DFT results

When oxygen interstitial (O_i) in amorphous InGaZnO4 (at a site where it rests at charge 0 as a peroxide ion, with O bonded to Ga at 2.00 Å, Zn at 2.28 Å, and O bonded to Ga at 1.93 Å, Zn at 2.14 Å, In at 2.43 Å) is calculated with HSE06 (remark: a learned potential made the glass; not checked against measurements, and a related check on crystals missed; a single hole may be bound too weakly; one site in one model; a lower form of another sort isn't counted), the (0/-1) level's depth below the conduction band minimum is 0.15 eV and the (0/-1) level relative to the valence band maximum is 2.20 eV.